According to optB88-vdW, a rhodium atom occupying an aluminum lattice site in Ti$_{2}$AlN (space group P6$_{3}$/mmc, #194) (12.5% Rh) has a N(E) within ~0.4 eV of E$_{F}$ of 0.486 states/eV per atom.